First-principles data

Formula & Case & Method & Remark & Result \\
\hline
GaN capped with SiO₂ on its polar surfaces & Ga atom (bonded to 3 N at 1.93 to 1.94 Å; 1.9 Å from the defect's centre; 3.4 Å into the GaN from the interface at the Ga face (0001) of GaN) at an N vacancy (charge +1; 3.9 Å into the GaN from the interface at the Ga face (0001) of GaN) in a stack & PBEsol ΔSCF on HSE06 geometries & atoms' shifts narrowly missed their lab check; one small model of the interface & ΔBE (Ga 2p, same atom, with defect minus without) 0.49 eV; initial-state contribution to the Ga 2p core-level shift relative to the same atom without the defect 0.90 eV; Ga 2p ΔBE, final-state part (with defect minus without, same atom) -0.41 eV \\
cubic SrTiO₃ (Pm-3m) doped with H on 1.23% of the O sites (6.2×10²⁰ cm⁻³) & periodic dopants in charge state q = 0, undoped lattice parameters from r2SCAN, w/o SOC & TASK on r2SCAN geometries & not checked against measurements & v_doped/v_undoped (band velocity at the Fermi surface, supercell folding corrected) 0.96; unfolded spectral weight at the Fermi wave vector k_F 99 %; H character of the band at the Fermi surface 0.0 %; percentage contribution of the replaced atom to the undoped band at the Fermi level 0.0 % \\